SiO2 on Si3N4, N atom (bonded to 1 H at 1.01 Å and 2 Si at 1.71 Å; 0.4 Å into the amorphous Si3N4 from the interface) in a stack by HSE06 ΔSCF (remark: atoms' shifts narrowly missed their lab check; one small model of the interface) -> core-level N 1s binding-energy shift (relative to the mean line inside the amorphous Si3N4) 0.86 eV
wurtzite AlN [P63mc], C on N's site next to interstitial H, charge 0, atom: N with 4 Al at 1.87 to 1.89 Å, 3.2 Å from the defect by r2SCAN ΔSCF (remark: such values missed their lab check) -> core-level N 1s binding-energy shift (relative to the perfect crystal) -0.04 eV, initial-state part of the N 1s shift (relative to the perfect crystal) -0.05 eV, final-state (screening) part of the N 1s shift (relative to the perfect crystal) 0.01 eV
rutile germanium(IV) oxide, nitrogen substitutional on oxygen neighboring an oxygen-site vacancy, charge +1, atom: N with 3 Ge at 1.79 to 1.93 Å, part of the defect by HSE06 ΔSCF on r2SCAN geometries (remark: such values missed their lab check) -> core-level N 1s binding-energy shift (relative to N on O's site at charge -1) 1.55 eV
wurtzite GaN [P63mc], As on N's site next to a vacancy of N, charge +3, atom: N with 4 Ga at 1.88 to 2.05 Å, 3.2 Å from the defect by PBEsol ΔSCF on r2SCAN geometries (remark: such values missed their lab check) -> core-level N 1s binding-energy shift (relative to the perfect crystal) 1.29 eV
Ir(111), with a quarter layer of O in fcc hollows (2×2), N atom (bonded to 2 C and Hf, and to Ir of the surface; one of 2 alike) of intact adsorbed Hf(NMe2)4, coverage 0.98 per nm² by r2SCAN ΔSCF on r2SCAN+rVV10 geometries (remark: not checked against measurements) -> core-level N 1s binding-energy shift (relative to N bonded to 2 C and Hf in gaseous Hf(NMe2)4, after adding the adsorbate-free surface's work function) 0.51 eV, initial-state part of the N 1s shift (relative to N bonded to 2 C and Hf in gaseous Hf(NMe2)4, after adding the adsorbate-free surface's work function) 3.01 eV, final-state (screening) part of the N 1s shift (relative to N bonded to 2 C and Hf in gaseous Hf(NMe2)4, after adding the adsorbate-free surface's work function) -2.50 eV
clean (110)-oriented NiAl surface, N atom (bonded to H and 2 C, and to Al of the surface) of intact adsorbed HNMe2, coverage 1.08 per nm² by PBEsol ΔSCF on r2SCAN+rVV10 geometries (remark: not checked against measurements) -> core-level N 1s binding-energy shift (relative to N bonded to H and 2 C in gaseous HNMe2, after adding the adsorbate-free surface's work function) 0.22 eV
(101) surface of α-cristobalite SiO$_{2}$ with a single-silanol density of 4.9 nm⁻², N atom (in C12H34N4Zr; bonded to H, 2 C and Zr; donating an H bond to O) of reacted Zr(NEtMe)4 (turned into C12H34N4Zr (with H2 from the slab, on O)), coverage 0.61 per nm² by r2SCAN ΔSCF on r2SCAN+rVV10 geometries (remark: not checked against measurements; other products may be lower) -> core-level N 1s binding-energy shift (relative to N bonded to 2 C and Zr in gaseous Zr(NEtMe)4) 2.24 eV, initial-state part of the N 1s shift (relative to N bonded to 2 C and Zr in gaseous Zr(NEtMe)4) 2.28 eV, final-state (screening) part of the N 1s shift (relative to N bonded to 2 C and Zr in gaseous Zr(NEtMe)4) -0.04 eV
Al$_{0.25}$Ga$_{0.75}$N grown pseudomorphically on GaN(0001), N atom (bonded to 1 H at 1.01 Å and 3 Ga at 1.95 Å; bonded to the added H; 3.7 Å into the Al0.25Ga0.75N from the interface at the Ga face (0001) of GaN) at interstitial H (charge +1; 2.7 Å into the Al0.25Ga0.75N from the interface at the Ga face (0001) of GaN) in a stack by PBEsol ΔSCF on HSE06 geometries (remark: atoms' shifts narrowly missed their lab check; one small model of the interface; the alloy is an ordered stand-in; includes this model's interface dipole) -> core-level N 1s binding-energy shift (relative to the mean line inside the GaN without the defect) 1.04 eV, initial-state part of the N 1s shift (relative to the mean line inside the GaN without the defect) 0.63 eV, final-state (screening) part of the N 1s shift (relative to the mean line inside the GaN without the defect) 0.41 eV